Simulation summary

Calculations on F on S's site in Ag2In2Se3S [C2] with HSE06 hybrid DFT yield a transition level ε(+/0) measured from the VBM of 1.15 eV and a transition level ε(+/0) measured down from the CBM of 0.01 eV.